Calculated properties

With DFT-r2SCAN, we obtain for RuCo (No. 221) (remark: doubtful: it includes the strain energy of another functional's geometry) an energy relative to the P3m1 phase of -13.85 meV per atom.
Calculations on VWS2Se2 (P-6m2) (on the lattice of TaWS2Se2) with PBE+D3(BJ) yield a D(E) averaged from about 0.2 eV below to about 0.2 eV above EF of 0.178 states/eV per atom, a spin polarization ratio near the Fermi energy of -24.60 % and a largest on-site spin moment of 0.896 Bohr magnetons.
Calculations on ScAlN2 (No. 187) with DFT (LDA) yield a cell volume per atom of 11 A^3/atom.
Calculations on CdI2-type platinum diselenide ((0001) biaxial strain, ε∥ = +2%, ε⊥ = 0) with PBE+D3(BJ) (remark: without LO-TO splitting) yield a highest-frequency Γ mode without LO–TO splitting of 210 cm^-1.